Simulation summary

At the r²SCAN on HSE06 geometries level, Cr_Ti in antiferrodistortive SrTiO₃ (charge 0, spin 1, about C1 symmetry, nucleus: Cr with 6 O at 1.80 to 2.01 Å, part of the defect and with the most spin) (remark: transition-metal guests' couplings missed their lab check; some of the distortion may be the host's own; the orbital term is left out, and may be large; in a test radical the isotropic part was over 25% off the all-electron value) shows an axial ⁵³Cr hyperfine coupling b (A∥ = a + 2b) of -11.9 MHz.